Calculated properties

amorphous InGaZnO4 (cooled at 3 K/ps), O atom (bonded to 1 In, 1 Ga and 2 Zn; 3.06 Å from the defect) at interstitial H (charge -1; as H on metal; nearest metals Zn at 1.8 Å, In at 2.0 Å, In at 2.4 Å, Ga at 2.7 Å and Ga at 2.7 Å) by HSE06 on r²SCAN geometries (remark: such values missed their lab check; a learned potential made the glass; usually not the lowest form at this charge) => oxygen-17 quadrupolar coupling C_Q -2.54 MHz